DFT results

compound & system & theory & remark & stable charge from the valence band maximum to the conduction band minimum of In$_{0.5}$Ga$_{0.5}$As [e] \\
\hline
O vacancy with added H near the interface of Al$_2$O$_3$ on cation-terminated In$_{0.5}$Ga$_{0.5}$As(001) & d = 0.1 Å into In$_{0.5}$Ga$_{0.5}$As, measured from interface 1 (Al$_2$O$_3$ on the upper, cation-terminated (001) face of In$_{0.5}$Ga$_{0.5}$As) & HISS & one site in one model; shallow levels aren't counted; the passivant doesn't stay bonded at the defect & 1 \\